Formula	Symmetry	Case	Method	Remark	Result
monoclinic zirconium dioxide	P2₁/c, no. 14	niobium-silicon pair (Nb_{Zr}–Si_{Zr})	PBE0	some electrons of Si_Zr(-2) may be the host's own	E_b ((Nb_{Zr}-Si_{Zr})³⁻ formed from Nb_{Zr}⁻ + Si_{Zr}²⁻, energy cost of separating the pair) -0.17 eV
rhombohedral LiScS₂	R-3m, no. 166	(0001)-oriented surface, terminated by a half layer of Li, with S beneath, from the bulk band edges	DFT-HSE06	-	conduction band minimum below the vacuum level 2.25 eV